DFT results

DFT-HSE06 gives the Ti8Nb (001) surface (space group I4/mmm) (4.0-Å-thick slab) an E_vac − EF of 4.18 eV. DFT-r2SCAN gives a neutral S-on-Se antisite defect (site 2 of 2) in Zn8S4Se3Te (space group Pmm2) (supercell of 32 atoms) a mean outward relaxation of the nearest neighbours around the defect of -0.084 Å and a displacement d_max of the most displaced host atom of 0.089 Å. DFT-PBEsol gives the scandium digermanide (001) surface (space group Cmcm) (7.6-Å-thick slab) an E_surf of 1.30 J/m^2. DFT-r2SCAN predicts that Au substituting for P in Ag3PSe4 (space group Pmn21) (1 in 4) has an energy of substitution of 2.03 eV. DFT-r2SCAN gives Nb2Cr6Sn (space group Immm) a computed electronic band gap of 0.00 eV. DFT-PBEsol gives the Fe2Pd8Ag (100) surface (space group C2/m) (13.2-Å-thick slab) an E_surf of 2.13 J/m^2. DFT-r2SCAN gives the (110) surface of Ti3FeIr2 (space group P4/mmm) (4.1 Å film) an E_vac − EF of 4.21 eV. DFT (LDA) predicts that the AuIn2 (311) surface (space group Fm-3m) (11.8-Å-thick slab) (remark: doubtful: it includes the strain energy of another functional's geometry) has an E_surf of 0.98 J/m^2. GAM predicts that a (100) surface slab of WCo2Ni (thickness ≈ 9 Å, indexed as {110} in the underlying tetragonal cell, Fe substituted for the outermost Co) (remark: doubtful) has an E_vac − EF of 4.54 eV. PET-OMat-S (machine-learned potential) gives ScCo2BSi (space group I4mm) a bulk modulus K of 178 GPa. RS-DDH gives a neutral P-on-As antisite defect (site 3 of 3) in Al6P2As3Sb (space group P3m1) (supercell of 48 atoms) a computed maximum gap around the Fermi energy of 1.132 eV and a computed energy separation between the highest filled and lowest empty states of 1.132 eV. r2SCAN+rVV10 predicts that P replacing N (next to 1 Al, 2 Ga and 1 In) in InGa5Al2N8 (space group C222) (sublattice concentration 1/16) has a computed maximum gap around the Fermi energy of 1.565 eV and a computed energy separation between the highest filled and lowest empty states of 1.565 eV. rVV10 predicts that the NpNi2Ge2 (100) surface (space group I4/mmm) (8.0-Å-thick slab) (remark: not the ground state) has an E_vac − EF of 4.25 eV. DFT-PBEsol gives Ta4V5WC5 (space group P3m1) a c33 of 489.0 GPa, a c44 of 104.0 GPa and a Poisson's ratio (Hill) of 0.267. HISS predicts that the Lu2MoO6 (101) surface (space group I-42m) (11.6-Å-thick slab) has an EA of 2.75 eV. optB88-vdW gives N replacing S (site 6 of 6) in NbSnS3Se (space group P3m1) (sublattice concentration 1/18) a density of states N(E) averaged over approximately EF ± 0.4 eV of 0.357 states/eV per atom.